DFT results

Zr2RhIrGeTe (Pmm2) by r²SCAN -> enthalpy of formation -0.98 eV/atom
O₄SSi (P2₁/c) by r2SCAN+rVV10 -> enthalpy of formation -1.98 eV/atom
Lu₂S₄Zn (Fd3̄m) by r2SCAN+rVV10 -> enthalpy of formation -1.92 eV/atom
Ba₂CdNbO₆ (I4/m) by r²SCAN -> enthalpy of formation -2.58 eV/atom
C₂Cl₂Y₃ (R3̄m) by r2SCAN+D4 -> enthalpy of formation -1.33 eV/atom
O₄Sc₃ (Cmcm) by r²SCAN -> enthalpy of formation -3.62 eV/atom
LiAl2PS2 (Pnnm) by r²SCAN -> enthalpy of formation -1.22 eV/atom
K3La2AsS2 (R-3m) by r2SCAN+rVV10 -> enthalpy of formation -1.55 eV/atom
Br₃OTa (P2₁/m) by r²SCAN -> enthalpy of formation -1.63 eV/atom
AsB₃Se₂ (P3̄m1) by r2SCAN+rVV10 -> enthalpy of formation -0.14 eV/atom
GeN₂Zr₃ (P6₃/mmc) by r²SCAN -> enthalpy of formation -1.49 eV/atom
NiCo2(AsO4)2 (C2/m) by r2SCAN+U -> enthalpy of formation -1.40 eV/atom
HgO₃Pb (R3̄c) by r²SCAN -> enthalpy of formation -0.70 eV/atom
Y2TeSe2 (Immm) by HSE06+D3 -> enthalpy of formation -1.99 eV/atom
Fe₄Si₂Tm (Pnnm) by r²SCAN -> enthalpy of formation -0.41 eV/atom
Cs₂HfMgO₄ (I4̄) by PBE0 -> enthalpy of formation -2.54 eV/atom